{"formula": "C6H6ClNO2", "sg": "P2_1/c, #14", "xc": "r2SCAN+rVV10", "shortest H–N distance [Å]": 1.04, "shortest C–H distance [Å]": 1.08, "shortest C–O distance [Å]": 1.24, "shortest C–N distance [Å]": 1.34, "C–C nearest-neighbor distance [Å]": 1.39, "shortest C–Cl distance [Å]": 1.71}
{"formula": "KFeBr3", "sg": "Pnma, #62", "xc": "r2SCAN+U+rVV10", "shortest Fe–Br distance [Å]": 2.52, "shortest K–Br distance [Å]": 3.32}
{"formula": "SrAg2In", "sg": "Pnma, #62", "xc": "DFT (r2SCAN)", "shortest Ag–In distance [Å]": 2.78, "shortest Sr–Ag distance [Å]": 3.33}
{"formula": "RbAgCrTe3", "sg": "P2_1/m, #11", "xc": "r2SCAN+rVV10", "shortest Cr–Te distance [Å]": 2.74, "shortest Ag–Te distance [Å]": 2.75, "shortest Rb–Te distance [Å]": 3.62}
{"formula": "CaFeOSe", "sg": "Pnma, #62", "xc": "DFT (r2SCAN)", "shortest Fe–O distance [Å]": 1.89, "shortest Ca–O distance [Å]": 2.32, "shortest Fe–Se distance [Å]": 2.57}
{"formula": "Na2MnCr2O6", "sg": "C2/m, #12", "xc": "r2SCAN+U", "shortest Mn–O distance [Å]": 1.91, "shortest Cr–O distance [Å]": 1.99, "shortest Na–O distance [Å]": 2.36}
{"formula": "SrSn2Se4", "sg": "Cmcm, #63", "xc": "r2SCAN+rVV10", "shortest Sn–Se distance [Å]": 2.71, "shortest Sr–Se distance [Å]": 3.07}
{"formula": "Rb4GeS4", "sg": "P4_2/nmc, #137", "xc": "r2SCAN+rVV10", "shortest Ge–S distance [Å]": 2.23, "shortest Rb–S distance [Å]": 3.34}
{"formula": "Ge3MoF9", "sg": "Cc", "xc": "r2SCAN+U", "shortest Ge–F distance [Å]": 1.77, "shortest Mo–F distance [Å]": 2.01}
{"formula": "Zr2Mo", "sg": "Fd-3m, #227", "xc": "DFT (r2SCAN)", "shortest Zr–Mo distance [Å]": 2.73}
{"formula": "KSnAsS5", "sg": "Pbam, #55", "xc": "r2SCAN+rVV10", "S–S nearest-neighbor distance [Å]": 2.03, "shortest As–S distance [Å]": 2.23, "shortest Sn–S distance [Å]": 2.50, "shortest K–S distance [Å]": 3.13}
{"formula": "manganese dicyanamide", "sg": "P4_2/mnm, #136", "xc": "DFT (r2SCAN)", "shortest C–N distance [Å]": 1.16, "shortest Mn–N distance [Å]": 2.16}